First-principles data

r2SCAN+rVV10 run on ZrO2 (polar orthorhombic, No. 29) doped with Al on 3.12% of cation sites and H on 1.56% of anion sites, unstressed, one Zr31AlO63H special quasi-random structure, single-domain, long axis labelled 1, positive 3 along the polarization relative to the fluorite parent phase (remark: not checked against measurements) finished: C11 = 361 GPa, C22 = 379 GPa, C33 = 366 GPa, C23 = 124 GPa, C13 = 107 GPa, C12 = 140 GPa
DFT (LDA) run on polar o-Hf0.5Zr0.5O2 with 6.25% of the cations replaced by Sr and 3.12% of the O sites left vacant as compensation, biaxially strained (+2%) (001) film, one Hf15Zr15Sr2O62 special quasi-random supercell, monodomain state, direction 1 the long axis and direction 3 the polar axis, with P measured from fluorite (remark: not checked against measurements) finished: C11 = 297 GPa, C22 = 338 GPa, C33 = 323 GPa, C23 = 106 GPa, C13 = 98 GPa, C12 = 101 GPa
r2SCAN+rVV10 run on polar orthorhombic (Pca21) HfO2 with Ba on 3.12% of the cation sites and Ta on 6.25% of the cation sites, stress-free, one quasi-random Hf29Ta2BaO64 cell, single domain, axis 1 the long one and 3 along the polarization as counted from fluorite (remark: not checked against measurements) finished: C11 = 377 GPa, C22 = 396 GPa, C33 = 372 GPa, C23 = 131 GPa, C13 = 110 GPa, C12 = 150 GPa